Calculated properties

At the RPBE level, Ge diffusion in bulk fcc Cu (remark: the same calculation in r2SCAN missed its lab check) shows a migration energy of the substitutional germanium–copper vacancy complex of 0.68 eV.